Computed values

Formula	Symmetry	Case	Method	Remark	Result
monoclinic hafnium(IV) oxide	P2₁/c	defect pair of a vacant O site and W at the Hf position, charge -1, spin 3/2, on the O site with 3 Hf at a mean 2.08 Å, about C1 symmetry, nucleus: O with 1 W at 2.02 Å and 2 Hf at 2.02 to 2.09 Å, 2.02 Å from the atom with the most spin	HSE06	-	isotropic part of the ¹⁷O hyperfine tensor 1.43 MHz; electron–nuclear dipolar coupling constant T for ¹⁷O (A∥ = A_iso + 2T) 1.96 MHz; ¹⁷O quadrupole coupling constant -1.89 MHz; asymmetry parameter η 0.42; local spin population from Voronoi analysis 0.119 electrons; integrated s spin density inside the atomic PAW sphere -0.001 electrons
alpha-aluminum(III) oxide	-	Pt interstitial defect, charge -1, spin 1/2, about C1 symmetry, nucleus: O with 3 Al at 1.81 to 1.94 Å and 1 Pt at 2.23 Å, 2.23 Å from the atom with the most spin	HSE06	this charge is never the stable one	isotropic part of the ¹⁷O hyperfine tensor -104 MHz; electron–nuclear dipolar coupling constant T for ¹⁷O (A∥ = A_iso + 2T) -24.3 MHz; ¹⁷O quadrupole coupling constant 2.20 MHz; asymmetry parameter η 0.28; local spin population from Voronoi analysis 0.141 electrons; integrated s spin density inside the atomic PAW sphere 0.012 electrons
rock-salt magnesium monoxide	-	defect pair of a vacant Mg site and Sc at the Mg position, charge +2, spin 3/2, about C2v symmetry, nucleus: O with 6 Mg at 2.08 to 2.13 Å, 2.95 Å from the atom with the most spin, mean of 4 alike	r²SCAN on HSE06 geometries	in a test radical the isotropic part was over 25% off the all-electron value	isotropic part of the ¹⁷O hyperfine tensor -0.97 MHz; electron–nuclear dipolar coupling constant T for ¹⁷O (A∥ = A_iso + 2T) -1.72 MHz
monoclinic zirconium(IV) oxide	P2₁/c	defect pair of C at the O position and C at the O position, charge -1, spin 1/2, on the O site with 4 Zr at a mean 2.21 Å and the O site with 3 Zr at a mean 2.09 Å, about C1 symmetry, nucleus: O with 3 Zr at 2.03 to 2.16 Å, 2.99 Å from the atom with the most spin	HSE06	this charge is never the stable one	isotropic part of the ¹⁷O hyperfine tensor -4.50 MHz; electron–nuclear dipolar coupling constant T for ¹⁷O (A∥ = A_iso + 2T) -3.31 MHz; ¹⁷O quadrupole coupling constant -0.54 MHz; asymmetry parameter η 0.78; local spin population from Voronoi analysis 0.028 electrons; integrated s spin density inside the atomic PAW sphere 0.001 electrons
cubic yttrium sesquioxide	-	defect pair of N at the O position and Ca at the Y position, charge -1, spin 1/2, on the Y site with 6 O at a mean 2.28 Å, about C1 symmetry, nucleus: O with 3 Y at 2.21 to 2.29 Å and 1 Ca at 2.38 Å, 3.1 Å from the atom with the most spin	PBEsol on HSE06 geometries	-	isotropic part of the ¹⁷O hyperfine tensor -1.76 MHz; electron–nuclear dipolar coupling constant T for ¹⁷O (A∥ = A_iso + 2T) -2.92 MHz; ¹⁷O quadrupole coupling constant -0.98 MHz; local spin population from Voronoi analysis 0.017 electrons
β-Ga2O3	C2/m	Se on O's site, charge +1, spin 1/2, on the O site with 3 Ga at a mean 1.91 Å, about C1 symmetry, nucleus: O with 4 Ga at 1.88 to 2.14 Å, 2.98 Å from the atom with the most spin	r²SCAN on HSE06 geometries	this charge is never the stable one; in a test radical the isotropic part was over 25% off the all-electron value	isotropic part of the ¹⁷O hyperfine tensor -16.2 MHz; electron–nuclear dipolar coupling constant T for ¹⁷O (A∥ = A_iso + 2T) -5.38 MHz
α-quartz SiO2	P3221	Ga on Si's site next to interstitial Cu, charge -1, spin 1/2, about C1 symmetry, nucleus: O with 2 Si at 1.61 to 1.69 Å, 2.77 Å from the atom with the most spin	HSE06	this charge is never the stable one	isotropic part of the ¹⁷O hyperfine tensor -94.7 MHz; electron–nuclear dipolar coupling constant T for ¹⁷O (A∥ = A_iso + 2T) -18.2 MHz; ¹⁷O quadrupole coupling constant -4.81 MHz; asymmetry parameter η 0.34; local spin population from Voronoi analysis 0.119 electrons; integrated s spin density inside the atomic PAW sphere 0.010 electrons